At the a learned potential, which relaxed it where DFT didn't level, LuZrPd2 (P4/nmm, No. 129) shows a volume V from ML-potential-only geometry optimization of 19.03 Å^3/atom, an E_form (relaxed and evaluated with an ML potential) of -0.817 eV per atom and an energy above hull after MLIP-only relaxation of 13 meV atom⁻¹.